Simulation summary

H-terminated Si(100)-(2×1), one H per dimer atom, etch step (*Si)2(*SiH)GeF + HF(g) + H2O(g) → (*Si)2GeF2 + *SiH2 + H2O(g) (HF breaking the Ge-Si dimer bond, with H2O as the proton's relay; Ge in place of the reacting Si atom), 1.18 nm^2 surface supercell by r2SCAN+rVV10 -> bond length of the newly formed Ge–F bond in the product state 1.74 angstrom, bond length of the newly formed Si–H bond in the product state 1.48 angstrom
Ge(111), with one H on each top Ge atom, etch step (*Ge)2GeF2 + HF(g) → (*Ge)GeF3 + *GeH (HF breaking the Ge-Ge back bond; once the site has reacted with 1 HF), 1.25 nm² cell by r2SCAN+rVV10 -> d(Ge–F) of the new bond in the product 1.74 angstrom, d(Ge–H) of the new bond in the product 1.53 angstrom
Si0.5Ge0.5(100)-2×1 capped with one H per dimer atom, etch step (*Ge)2(*SiH)GeH + HF(g) → (*Ge)2(*SiH)GeF + H2(g) (HF replacing H), 1.22 nm^2 surface supercell by r2SCAN+rVV10 (remark: one random arrangement of the alloy) -> bond length of the newly formed Ge–F bond in the product state 1.76 angstrom